First-principles data

r²SCAN+rVV10 run on Ca3Cu2O4Br2 (I4/mmm) finished: rms atomic displacement of calcium per Cartesian direction at 0 K = 0.049 Å, rms atomic displacement of copper per Cartesian direction at 0 K = 0.039 Å, rms atomic displacement of oxygen per Cartesian direction at 0 K = 0.059 Å, rms atomic displacement of bromine per Cartesian direction at 0 K = 0.047 Å
r²SCAN run on orthorhombic rhenium dioxide finished: rms atomic displacement of rhenium per Cartesian direction at 0 K = 0.022 Å, rms atomic displacement of oxygen per Cartesian direction at 0 K = 0.048 Å
r²SCAN+U run on Sm2Mo2O7 (I41/a) finished: rms atomic displacement of samarium per Cartesian direction at 0 K = 0.035 Å, rms atomic displacement of molybdenum per Cartesian direction at 0 K = 0.031 Å, rms atomic displacement of oxygen per Cartesian direction at 0 K = 0.055 Å
r²SCAN+rVV10 run on BaMn2Bi2 (I4/mmm) finished: rms atomic displacement of barium per Cartesian direction at 0 K = 0.046 Å, rms atomic displacement of manganese per Cartesian direction at 0 K = 0.051 Å, rms atomic displacement of bismuth per Cartesian direction at 0 K = 0.037 Å
r²SCAN+rVV10 run on cesium uranyl chloride (C2/m) finished: rms atomic displacement of cesium per Cartesian direction at 0 K = 0.051 Å, rms atomic displacement of uranium per Cartesian direction at 0 K = 0.037 Å, rms atomic displacement of oxygen per Cartesian direction at 0 K = 0.075 Å, rms atomic displacement of chlorine per Cartesian direction at 0 K = 0.067 Å
r²SCAN run on yttrium platinum antimonide (F-43m) finished: rms atomic displacement of yttrium per Cartesian direction at 0 K = 0.036 Å, rms atomic displacement of platinum per Cartesian direction at 0 K = 0.033 Å, rms atomic displacement of antimony per Cartesian direction at 0 K = 0.034 Å
r²SCAN run on AgZn2InS4 (I-42m) finished: rms atomic displacement of silver per Cartesian direction at 0 K = 0.052 Å, rms atomic displacement of zinc per Cartesian direction at 0 K = 0.049 Å, rms atomic displacement of indium per Cartesian direction at 0 K = 0.041 Å, rms atomic displacement of sulfur per Cartesian direction at 0 K = 0.051 Å
r²SCAN run on Hf2Pt2InBi (I-42d) finished: rms atomic displacement of hafnium per Cartesian direction at 0 K = 0.029 Å, rms atomic displacement of platinum per Cartesian direction at 0 K = 0.029 Å, rms atomic displacement of indium per Cartesian direction at 0 K = 0.034 Å, rms atomic displacement of bismuth per Cartesian direction at 0 K = 0.029 Å
r²SCAN run on ZnBe2S3 (Fdd2) finished: rms atomic displacement of zinc per Cartesian direction at 0 K = 0.045 Å, rms atomic displacement of beryllium per Cartesian direction at 0 K = 0.067 Å, rms atomic displacement of sulfur per Cartesian direction at 0 K = 0.047 Å
r²SCAN+rVV10 run on monoclinic GeAs (C2/m) finished: rms atomic displacement of germanium per Cartesian direction at 0 K = 0.042 Å, rms atomic displacement of arsenic per Cartesian direction at 0 K = 0.043 Å
r²SCAN+rVV10 run on Y3BiS6 (R-3) finished: rms atomic displacement of yttrium per Cartesian direction at 0 K = 0.041 Å, rms atomic displacement of bismuth per Cartesian direction at 0 K = 0.035 Å, rms atomic displacement of sulfur per Cartesian direction at 0 K = 0.054 Å
r²SCAN run on Ti3NbN4 (Pm-3m) finished: rms atomic displacement of titanium per Cartesian direction at 0 K = 0.042 Å, rms atomic displacement of niobium per Cartesian direction at 0 K = 0.034 Å, rms atomic displacement of nitrogen per Cartesian direction at 0 K = 0.050 Å